First-principles data

We ran B2GP-PLYP-D3(BJ)//ωB97X-D3(BJ) on the gas-phase dissociative electron attachment e⁻ + BMe2F → BMe2⁻ + F (remark: not checked against measurements) and found that its thermochemical threshold energy at 0 K is 7.29 eV.
We ran r2SCAN-D4//ωB97X-D3(BJ) on the gas-phase dissociative ionization e⁻ + GeH(vinyl) → GeH + C2H3⁺ + 2 e⁻ (remark: not checked against measurements) and found that its thermochemical threshold energy at 0 K is 11.73 eV.
We ran PBE0-D3(BJ)//ωB97X-D3(BJ) on the gas-phase dissociative electron attachment e⁻ + Zr(CH2tBu)Cl3 → Zr(CH2tBu)Cl2⁻ + Cl (remark: not checked against measurements; a ground state's spin is unsure) and found that its thermochemical threshold energy at 0 K is 4.07 eV.
When the gas-phase dissociative electron attachment e⁻ + MoO2Cl2(OMe2) → MoO2Cl(OMe2) + Cl⁻ is calculated with r2SCAN-D4//ωB97X-D3(BJ) (remark: not checked against measurements), the thermochemical threshold energy at 0 K is 0.18 eV.
When the gas-phase ion-pair formation e⁻ + CHF2CF2CH2F → CHF2CFCH2F⁺ + F⁻ + e⁻ (parent molecule: 1,1,2,2,3-pentafluoropropane) is calculated with PBE0-D3(BJ)//ωB97X-D3(BJ) (remark: not checked against measurements), the thermochemical threshold energy at 0 K is 10.35 eV.
When the gas-phase dissociative ionization e⁻ + ZrCl3(SMe) → ZrCl3⁺ + SMe + 2 e⁻ is calculated with r2SCAN-D4//ωB97X-D3(BJ) (remark: not checked against measurements), the thermochemical threshold energy at 0 K is 11.32 eV.
We ran r2SCAN-D4//ωB97X-D3(BJ) on the gas-phase dissociative ionization e⁻ + BCl2(dmp) → BCl(dmp) + Cl⁺ + 2 e⁻ (dmp: 3-dimethylaminopropyl) (remark: not checked against measurements) and found that its thermochemical threshold energy at 0 K is 17.90 eV.
When the gas-phase DEA reaction BiOF + e⁻ → BiO⁻ + F is calculated with r2SCAN-D4//ωB97X-D3(BJ) (remark: not checked against measurements), the thermochemical threshold energy at 0 K is 2.59 eV.
We ran CCSD(T)//ωB97X-D3(BJ) on the reaction Mn(OH)2(g) + e⁻ → Mn(OH)⁺(g) + OH(g) + 2e⁻ (remark: not checked against measurements) and found that its thermochemical threshold energy at 0 K is 11.96 eV.
We ran r2SCAN-D4//ωB97X-D3(BJ) on the gas-phase dissociative electron attachment e⁻ + ZrMeCl3 → ZrCl3 + CH3⁻ (remark: not checked against measurements) and found that its thermochemical threshold energy at 0 K is 2.98 eV.
When the gas-phase dissociative ionization e⁻ + InMe3(thf) → InMe3⁺ + THF + 2 e⁻ (thf: tetrahydrofuran) is calculated with r2SCAN-D4//ωB97X-D3(BJ) (remark: not checked against measurements), the thermochemical threshold energy at 0 K is 8.36 eV.
We ran PBE0-D3(BJ)//ωB97X-D3(BJ) on the dissociative attachment process e + RhF2(NH2) → F⁻ + RhF(NH2) in the gas phase (remark: not checked against measurements; a ground state's spin is unsure) and found that its thermochemical threshold energy at 0 K is 0.20 eV.
When the gas-phase dissociative electron attachment e⁻ + AlH(OEt) → AlH⁻ + OEt is calculated with ωB97M-V//ωB97X-D3(BJ) (remark: not checked against measurements; a structure keeps a stray imaginary mode), the thermochemical threshold energy at 0 K is 3.16 eV.
When the dissociative attachment process e + C2H4 → H⁻ + C2H3 in the gas phase (parent molecule: ethylene) is calculated with ωB97M-V//ωB97X-D3(BJ) (remark: not checked against measurements), the thermochemical threshold energy at 0 K is 3.94 eV.
We ran ωB97M-V//ωB97X-D3(BJ) on the gas-phase dissociative ionization e⁻ + SiF2(SMe) → SiF(SMe)⁺ + F + 2 e⁻ (remark: not checked against measurements) and found that its thermochemical threshold energy at 0 K is 13.51 eV.
We ran B2GP-PLYP-D3(BJ)//ωB97X-D3(BJ) on the gas-phase dissociative electron attachment e⁻ + WCl5(OMe2) → WCl5⁻ + Me2O (remark: not checked against measurements) and found that its thermochemical threshold energy at 0 K is -2.37 eV.